Simulation summary

crystal; symmetry; case; functional; remark; result
m-hafnium dioxide; -; F-vacancy pair (F(O)–Vac(O)), charge -2, spin 1/2, on the O site with 4 Hf at a mean 2.20 Å and the O site with 3 Hf at a mean 2.08 Å, about C1 symmetry, nucleus: Hf with 6 O at 2.06 to 2.27 Å, 3.3 Å from the atom with the most spin; HSE06 hybrid DFT; -; "net spin on the atom (in its Voronoi cell) 0.079 electrons; net p spin on the atom (in its PAW sphere) 0.001 electrons; net d spin on the atom (in its PAW sphere) 0.063 electrons"
β-trisilicon tetranitride; -; N-site P (P(N)), charge -1, spin 1/2, on the N site with 3 Si at a mean 1.74 Å, about C1 symmetry, nucleus: Si with 4 N at 1.72 to 1.80 Å and 1 Si at 2.45 Å, 2.45 Å from the atom with the most spin; PBEsol on HSE06 geometries; this charge is never the stable one; net spin on the atom (in its Voronoi cell) 0.168 electrons
4H-SiC; P63mc; interstitial C next to interstitial N, 4H polytype, charge 0, spin 1/2, about C1 symmetry, nucleus: Si with 4 C at 1.85 to 1.91 Å, 2.44 Å from the atom with the most spin, mean of 2 alike; DD-PBE0 on HSE06 geometries; this charge is never the stable one; net spin on the atom (in its Voronoi cell) 0.032 electrons
hafnon (hafnium(IV) silicate); -; Si vacancy defect (Vac(Si)), charge 0, spin 1, about C1 symmetry, nucleus: Hf with 8 O at 1.97 to 2.36 Å, 4.19 Å from the atom with the most spin; DD-PBE0 on HSE06 geometries; "a lower, rearranged state exists; the state is in doubt"; net spin on the atom (in its Voronoi cell) 0.003 electrons
diamond cubic elemental silicon; Fd-3m; S-Cl pair (S(Si)–Cl(i)), charge 0, spin 1/2, about Cs symmetry, nucleus: Si with 4 Si at 2.35 to 2.36 Å, 3.4 Å from the atom with the most spin; r²SCAN on HSE06 geometries; -; net spin on the atom (in its Voronoi cell) 0.022 electrons
zinc-blende Si0.5Ge0.5; -; H interstitial defect (H(i)), an ordered alloy, charge 0, spin 1/2, about C3v symmetry, nucleus: H with 1 Si at 1.58 Å, part of the defect, 4.33 Å from the atom with the most spin; HSE06 hybrid DFT; "this charge is never the stable one; probably depends on the cell's size; sensitive to the k-mesh"; "net spin on the atom (in its Voronoi cell) 0.056 electrons; net s spin on the atom (in its PAW sphere) 0.029 electrons"
ZB gallium monoarsenide; -; As vacancy defect (Vac(As)), charge 0, spin 1/2, about Cs symmetry, nucleus: Ga with 3 As at 2.50 to 2.63 Å and 1 Ga at 2.90 Å, 3.59 Å from the atom with the most spin, mean of 2 alike; HSE06 hybrid DFT; this charge is never the stable one; "net spin on the atom (in its Voronoi cell) 0.046 electrons; net s spin on the atom (in its PAW sphere) 0.015 electrons; net p spin on the atom (in its PAW sphere) 0.009 electrons; net d spin on the atom (in its PAW sphere) 0.007 electrons"
hexagonal gallium mononitride; -; Ga-site Ti (Ti(Ga)), charge 0, spin 1/2, about Cs symmetry, nucleus: Ga with 4 N at 1.94 to 1.96 Å, 3.23 Å from the atom with the most spin, mean of 2 alike; HSE06 hybrid DFT; -; "net spin on the atom (in its Voronoi cell) 0.006 electrons; net s spin on the atom (in its PAW sphere) 0.002 electrons; net p spin on the atom (in its PAW sphere) 0.003 electrons; net d spin on the atom (in its PAW sphere) 0.001 electrons"
quartz (silicon(IV) oxide); P3221; C-Ge pair (C(O)–Ge(Si)), charge 0, spin 1, about C1 symmetry, nucleus: C with 1 Si at 1.79 Å and 1 Ge at 1.85 Å, part of the defect and with the most spin; r²SCAN on HSE06 geometries; -; net spin on the atom (in its Voronoi cell) 1.725 electrons
c-indium sesquioxide; -; F-vacancy pair (F(O)–Vac(In)), charge -1, spin 1/2, on the In site with 6 O at a mean 2.19 Å, about C1 symmetry, nucleus: In with 6 O at 2.11 to 2.27 Å, 2.27 Å from the atom with the most spin; PBEsol on HSE06 geometries; this charge is never the stable one; net spin on the atom (in its Voronoi cell) -0.006 electrons
indium gallium zinc oxide; P2/m; Ga-site Mn (Mn(Ga)), Ga and Zn ordered in rows, charge 0, spin 2, about Cs symmetry, nucleus: Mn with 5 O at 1.90 to 1.97 Å, part of the defect and with the most spin; DD-PBE0 on HSE06 geometries; -; net spin on the atom (in its Voronoi cell) 3.772 electrons
ordered Hf0.5Zr0.5O2; Pc; hafnium–oxygen divacancy (Vac(Hf)–Vac(O)), polar orthorhombic phase, Hf and Zr in alternate (001) planes, charge -3, spin 1/2, on the O site with 2 Hf and 1 Zr at a mean 2.11 Å, about C1 symmetry, nucleus: Zr with 7 O at 2.04 to 2.28 Å, 3.55 Å from the atom with the most spin; DD-PBE0 on HSE06 geometries; -; net spin on the atom (in its Voronoi cell) 0.012 electrons